{"formula": "zinc-blende hafnium monocarbide", "case": "(1 1 0) slab, d_slab = 10.6 Å", "xc": "PBEsol", "mean distance to the nearest neighbour [Å]": 2.115, "distance between the film's outermost nuclei [Å]": 8.706, "shortest distance between two atoms [Å]": 2.082}
{"formula": "CuCo", "sg": "C2/m", "case": "(1 0 0) slab, d_slab = 4.1 Å", "xc": "PBE", "mean distance to the nearest neighbour [Å]": 2.412, "distance between the film's outermost nuclei [Å]": 2.160, "shortest distance between two atoms [Å]": 2.326}